P4/nmm ZrS(001) on P63/mmc BN(0001); r²SCAN+rVV10 with HSE06 band edges (remark: this method failed a lab check: a barrier's change between two metals on one substrate); φ$_{Bn}$ 2.13 eV; φ$_{Bp}$ 3.39 eV
Y/Cd$_2$SeTe(110) Schottky contact; r²SCAN with HSE06 band edges (remark: this method failed a lab check: a barrier's change between two contacts on one III–V crystal; this method failed a lab check: a barrier's change between two nitrides or other such compounds on Si or Ge); φ$_{Bn}$ -0.398 eV; φ$_{Bp}$ 1.49 eV
Si/Ge on Si(110); HSE06 with spin–orbit coupling; conduction-band offset (Ge minus Si) 0.144 eV; valence-band offset (Si minus Ge) -1.09 eV; computed E$_g$(Si) 1.12 eV; computed E$_g$(Ge) 0.173 eV [measured: the interface of Si with Ge: conduction band offset = 0.23 eV (in size, 298 K, n-Ge on p-Si heterojunction, capacitance-voltage), valence band offset = 0.21 eV (in size, 298 K, n-Ge on p-Si heterojunction, capacitance-voltage)]
CuHfSiAs (P4/nmm, tetragonal); DFT (r2SCAN); magnetization M 0.0 Bohr magnetons per atom
Cu$_2$SiTe$_3$ (Imm2, orthorhombic); r²SCAN+rVV10; computed band gap E$_g$ 0.0 eV
2D heterostructure SnS/BiI$_3$; r²SCAN+rVV10; interlayer binding energy 13.0 meV/Å^2; van der Waals gap 3.55 Å; interface dipole potential step 0.00241 eV
I4/mmm MoSi2(001) on Cmc21 Si2N2O(110); r²SCAN+rVV10 with HSE06 band edges (remark: this method failed a lab check: a barrier's change between two metals on one substrate); φ$_{Bn}$ 3.76 eV; φ$_{Bp}$ 2.89 eV
Fm-3m NdSb(100) on Pm-3m PbTiO3(100); r²SCAN+rVV10 with HSE06 band edges (remark: this method failed a lab check: a barrier's change between two metals on one substrate; 4f levels left out); φ$_{Bn}$ 0.239 eV; φ$_{Bp}$ 2.47 eV
2D heterostructure Mo$_{0.5}$W$_{0.5}$Te$_2$/SiH; r²SCAN+rVV10 with HSE06 band edges; conduction-band offset (Mo$_{0.5}$W$_{0.5}$Te$_2$ minus SiH) -0.969 eV
Hf$_3$Ge$_2$(110) on top of GeS(001); r²SCAN+rVV10 with HSE06 band edges (remark: this method failed a lab check: a barrier's change between two metals on one substrate); φ$_{Bn}$ 1.14 eV; φ$_{Bp}$ 0.547 eV
Fd-3m ZnGa2O4(110) on Fm-3m PbF2(110); r²SCAN+rVV10 with HSE06 band edges; valence-band offset (ZnGa$_2$O$_4$ minus PbF$_2$) -0.193 eV; conduction-band offset (ZnGa$_2$O$_4$ minus PbF$_2$) -1.20 eV
PdF$_4$(100) grown on WSe$_2$(0001), coincidence cell 2; r²SCAN+rVV10 with HSE06 band edges; valence-band offset (PdF$_4$ minus WSe$_2$) -1.91 eV; conduction-band offset (PdF$_4$ minus WSe$_2$) -0.368 eV